Compound; Space group; Case; Functional; Cell volume per atom [Å^3/atom]
Sc6AlN7; Immm; +1.6% biaxial strain in the (001) plane; r2SCAN+rVV10; 11.2
RuPtAl2; P4/mmm; -; HSE06; 13.5